Calculated properties

According to HSE06, the Ta(Zr)–Mg(Zr) center in monoclinic ZrO2 (charge -2, spin 1/2, about C1 symmetry, nucleus: Zr with 7 O at 1.98 to 2.37 Å, 3.87 Å from the atom with the most spin) (remark: hardly checked against measurements for such a metal; the isotropic part is numerically unsure by about 3 MHz; the isotropic part lacks core polarization) has an isotropic hyperfine parameter a for zirconium-91 of 4.98 MHz. According to HSE06, Al on Hf's site next to La on Hf's site in HfZrO4 (Pc) (polar orthorhombic phase, Hf and Zr in alternate (001) planes, charge -1, spin 1/2, about C1 symmetry, nucleus: Zr with 7 O at 2.02 to 2.28 Å, 2.28 Å from the atom with the most spin) (remark: this charge is never the stable one; the isotropic part is numerically unsure by about 3 MHz; the isotropic part lacks core polarization) has an isotropic hyperfine parameter a for zirconium-91 of 6.19 MHz.